DFT results

simple cubic Ge in Pm-3m, neutral B interstitial, 32-atom cell by r2SCAN → N(E) within ~0.4 eV of EF 0.415 states/eV per atom
orthorhombic C1 N2 Nb1 Ta2(010) in Amm2, slab thickness = 4.6 Å by PBEsol → work function φ 4.45 eV
PbSnSe2 in P4/nmm, (100) surface, 6.5 Å film by r2SCAN → CBM depth below vacuum 3.97 eV
trigonal ordered GaTe0.75Se0.25 in P3m1, neutral Ga-on-Te antisite (Ga_Te) (site 1 of 3), referenced to the elemental phases, 32 atoms per supercell, biaxial ε∥ = +2.25% in (0001) by PBE+D3(BJ) → defect formation enthalpy ΔHf 2.02 eV
trigonal Al2 Ga1 P3(11-20) in P3m1, slab thickness = 7.7 Å by PBEsol → VBM depth below vacuum 5.57 eV
beta-Bi2Pd, As incorporated on the Bi sublattice (As_Bi), (001)-oriented, in-plane biaxial strain of -1.2%, 1 of 18 sites doped by MACE-MPA-0 (machine-learned potential) (remark: doubtful: it includes the strain energy of another functional's geometry) → ΔE_sub 0.24 eV
InGa2Al3P6 in P31m by LDA → directionally averaged hole effective mass (harmonic mean) 0.299 mₑ, shear modulus (VRH average) 47.10 GPa, isotropic Young's modulus in the Voigt–Reuss–Hill (VRH) scheme 119.5 GPa, highest zone-center phonon frequency of the computed cell 432.1 cm-1, enthalpy of mixing ΔH_mix from the P3m1 end members GaAlP2 and InAlP2 -5.384 meV/atom, Poisson's ratio (Voigt–Reuss–Hill average) 0.268
AuAlAsBr in Cc, (010) surface, 13.7 Å film by PET-OMat-S (machine-learned potential) → surface energy 0.22 J m⁻²
orthorhombic N2 Nb2 Si1 Ta2 in F222 by LAK → calculated electronic band gap 0.00 eV
NbWSe4 in P-3m1, As substituting for Se (site 4 of 4), 1 in 24 by PBE+D3(BJ) → N(E) within ~0.4 eV of EF 0.417 states/eV per atom
InS in P63/mmc, sheet, 3 layers by PBEsol → directionally averaged hole effective mass (harmonic mean) 3.556 mₑ
trigonal Hf1 O9 Pb3 Ti1 Zr1 in P3m1 by PBE0 (remark: doubtful: it includes the strain energy of another functional's geometry) → enthalpy of mixing ΔH_mix from the P3m1 end members Pb3Zr2TiO9 and Pb3Hf2TiO9 0.624 meV/atom